r²SCAN+rVV10 run on freestanding (111)-oriented cubic fluorite CeO2 (Fm-3m) film 5 cation layers thick, equilibrium in-plane lattice, per-area values based on the as-cut area, adsorbate-free (remark: not checked against measurements) finished: average bond length of 3-fold coordinated surface O = 2.32 angstrom, average Bader charge of 3-fold coordinated surface O = -1.19 e, average bond length of 4-fold coordinated surface O = 2.33 angstrom, average Bader charge of 4-fold coordinated surface O = -1.18 e